According to PBE+D3(BJ), Cl1 Hg2 P1 (P3m1) has a calculated band gap of 0.00 eV.